Ba$_2$IrNiSi$_2$ (space group P$\bar{4}$m2, #115) by r2SCAN+rVV10 → electrons per atom (filled shells, Ba 5p) 6.0, band centre from the Fermi level (filled shells, Ba 5p) -14.05 eV, electrons per atom (filled shells, Ni 3d) 8.9, band centre from the Fermi level (filled shells, Ni 3d) -2.50 eV, electrons per atom (filled shells, Ir 5d) 8.2, band centre from the Fermi level (filled shells, Ir 5d) -3.75 eV
Cu$_2$La$_4$MoO$_{12}$Zn (space group C2/m, #12) by r2SCAN shifted to the HSE06 gap → refractive index at 589 nm (along a) 1.99, refractive index at 589 nm (perpendicular to the ab plane) 2.05, refractive index at 589 nm (along b) 2.06
Fe$_4$YZn (space group F$\bar{4}$3m, #216) by r²SCAN → states at the Fermi level per eV per atom of its element (Y 4d) 0.46, states at the Fermi level per eV per atom of its element (Fe 3d) 0.45, states at the Fermi level per eV per atom of its element (Zn 3d) 0.010
F$_6$MgZn$_2$ (space group P4$_2$/mnm, #136) by r²SCAN → field gradient Vzz (Mg) 0.65 ×10²¹ V/m², field gradient's asymmetry (Mg) 0.26, quadrupole coupling size (Mg) 3.13 MHz, highest NQR line (Mg) 0.926 MHz, field gradient Vzz (Zn) 2.15 ×10²¹ V/m², field gradient's asymmetry (Zn) 0.00
Br$_3$CaK (space group Pnma, #62) by r2SCAN+rVV10 → hole mass (along b) 2.7 m_e, hole mass (along c) 4.5 m_e, hole mass (along a) 5.6 m_e
Br$_4$Cl$_2$ReTl$_2$ (space group C2/m, #12) by r2SCAN+rVV10 → distance to the next valence band of its spin 0.00 eV
BaC$_2$Mn$_2$ (space group I4/mmm, #139) by r²SCAN → states at the Fermi level per eV per atom of its element (Ba 5d) 0.18, states at the Fermi level per eV per atom of its element (Mn 3d) 0.32, states at the Fermi level per eV per atom of its element (C 2p) 0.12
K2TiSi3O9·H2O (space group P212121) by r²SCAN → electrons per atom (filled shells, K 3p) 6.0, band centre from the valence band top (filled shells, K 3p) -10.97 eV, electrons per atom (filled shells, Ti 3d) 1.9, band centre from the valence band top (filled shells, Ti 3d) -2.96 eV, electrons per atom (filled shells, H 1s) 0.4, band centre from the valence band top (filled shells, H 1s) -6.01 eV